{"formula": "orthorhombic Mo2TeI2", "sg": "Cmcm, orthorhombic", "xc": "DFT-HSE06", "band gap of a free layer in HSE06 [eV]": 0.86}
{"formula": "AlSi6C7H", "sg": "P-3m1", "case": "orbitals: Al C H Si", "xc": "the single-layer tool (HSE06, on r2SCAN+rVV10's structure)", "band gap of a free layer in HSE06 [eV]": 2.93}
{"formula": "tetragonal GeSiSe4", "sg": "P-42m, tetragonal", "case": "orbitals: Ge Se Si", "xc": "the single-layer tool (HSE06, on r2SCAN+rVV10's structure)", "band gap of a free layer in HSE06 [eV]": 1.36}
{"formula": "monoclinic InSe2", "sg": "C2/m, monoclinic", "xc": "the single-layer tool (HSE06, on r2SCAN+rVV10's structure)", "band gap of a free layer in HSE06 [eV]": 1.32}
{"formula": "Bi2O3", "sg": "P-4", "xc": "the single-layer tool (HSE06, on r2SCAN+D4's structure)", "band gap of a free layer in HSE06 [eV]": 1.02}
{"formula": "tetragonal CuBiPbO2Te", "sg": "P4/nmm, tetragonal", "case": "orbitals: Bi Cu O Pb Te", "xc": "the single-layer tool (HSE06, on r2SCAN+rVV10's structure)", "band gap of a free layer in HSE06 [eV]": 0.79}
{"formula": "SnSb2Te4", "sg": "R-3m", "xc": "DFT-HSE06", "band gap of a free layer in HSE06 [eV]": 0.91}
{"formula": "β-PbO", "sg": "Pbcm, orthorhombic", "xc": "the single-layer tool (HSE06, on r2SCAN+rVV10's structure)", "band gap of a free layer in HSE06 [eV]": 3.74}
{"formula": "rhombohedral PbMgBaAs2", "sg": "R-3m, rhombohedral", "xc": "DFT-HSE06", "band gap of a free layer in HSE06 [eV]": 0.99}
{"formula": "orthorhombic C", "sg": "Immm, orthorhombic", "xc": "the single-layer tool (HSE06, on r2SCAN+rVV10's structure)", "band gap of a free layer in HSE06 [eV]": 1.53}
{"formula": "monoclinic Mo3OHI5", "sg": "C2/c, monoclinic", "xc": "the single-layer tool (HSE06, on r2SCAN's structure)", "band gap of a free layer in HSE06 [eV]": 2.79}
{"formula": "tetragonal Bi2Pb2O4Se", "sg": "I4/mmm, tetragonal", "case": "orbitals: Bi O Pb Se", "xc": "the single-layer tool (HSE06, on r2SCAN+rVV10's structure)", "band gap of a free layer in HSE06 [eV]": 1.44}